Simulation summary

Formula & Space group & System & Method & Result \\
\hline
SrFeCoSi$_2$ & I$\bar{4}$m2, tetragonal & - & PBEsol & bulk modulus 87 GPa \\
RhPtNiGa & F$\bar{4}$3m, cubic & Cu atom occupying a Pt lattice site, substituted fraction x = 1/8 & PBEsol & density of states within about 0.4 eV of the Fermi level 1.133 states/eV per atom; spin polarisation near the Fermi level -34.17 %; net spin moment of the cell 5.816 μB; largest spin moment on one atom 0.511 μB \\
Ti$_6$Ru$_5$Ir & Immm, orthorhombic & - & MACE-MPA-0 (machine-learned potential) & shear modulus (Hill average) 87.07 GPa; Young's modulus (Hill average) 231.6 GPa; Poisson's ratio (Hill average) 0.330; longitudinal speed of sound in a polycrystal 6.066 km/s; transverse speed of sound in a polycrystal 3.055 km/s; elastic Debye temperature 417.2 K \\
Ti6FeGe2 & P-62m & - & HSE06 & density of states within about 0.4 eV of the Fermi level 0.684 states/eV per atom \\